When the (001) facet of MgF₂ (space group Pa-3) (thickness t = 10.0 Å) is calculated with PBE0@PBE, the electron affinity is 2.05 eV.
When the (11-20) facet of Zn₃Cd₂S₄Se (space group R3m) (thickness t = 4.0 Å) is calculated with LDA, the ionization potential is 6.09 eV.
When SnHgNb₆ (space group Pm-3) is calculated with RPBE (remark: doubtful), the density of states within about 0.4 eV of the Fermi level is 1.298 states/eV per atom.
When the (0001) facet of Ag (space group R-3m) (thickness t = 21.3 Å) is calculated with PBEsol, the theoretical band gap is 0.00 eV. Experiment gives bulk Ag (phase not stated) a band gap of 0 eV (a metal, no gap).
When a Cr-on-W substitution in MoWSe₄ (space group P-6m2) (1 out of 4) is calculated with PET-OMat-S (machine-learned potential) (remark: doubtful: it includes the strain energy of another functional's geometry), the substitution energy is 0.27 eV.
We ran PET-MAD-S 1.6 (machine-learned potential) on AgYSi (space group P-62m) and found that its volume is 20.1 Å³/atom.
When a Be-on-Li substitution in LiNaC₂ (space group Imm2) (1 out of 8) is calculated with PBE, the substitution energy is 2.20 eV.
We ran LDA on the (110) surface of SnGeSe2 (space group Cmc21) (8.3 Å film) and found that its ionization potential is 4.71 eV.
We ran HSE06@PBE on the (11-20) facet of HgCdS₂ (space group R3m) (thickness t = 6.2 Å) and found that its ionization potential is 6.30 eV.
We ran r2SCAN on the (11-20) facet of AlGaN₂ (space group R3m) (thickness t = 6.3 Å) and found that its ionization potential is 5.90 eV.
When the (100) facet of Ti₂SeS (space group Imm2) (thickness t = 6.7 Å) is calculated with PBE, the mean distance to the nearest neighbour is 2.467 Å, the distance between the film's outermost nuclei is 5.796 Å and the shortest distance between two atoms is 2.411 Å.
When TaGeSi (space group I4mm) is calculated with AM05, the density of states within about 0.4 eV of the Fermi level is 0.266 states/eV per atom.